Computed values

PET-MAD-S 1.6 (machine-learned potential) run on In5PAs2Sb2(11-20) slab (R3m, No. 160), d_slab = 8.9 Å finished: specific surface energy = 0.49 J/m^2
PET-MAD-S 1.6+D3(BJ) (machine-learned potential) run on Cd4Hg2SSe5 (Cm, No. 8), neutral vacant Cd site (site 1 of 4), relative to the pure elements, supercell of 36 atoms finished: defect formation enthalpy ΔHf = 3.07 eV
PBEsol run on iron boride Fe2B (I4/mcm, No. 140) finished: unit-cell parameter a = 4.984 Å, lattice parameter c = 4.157 Å; vs lab value: a = 5.078, c = 4.249 Å (tetragonal)
SevenNet-0 (machine-learned potential) run on TaV2Co6Ni3 intermetallic (R-3m, No. 166) finished: compression modulus = 222 GPa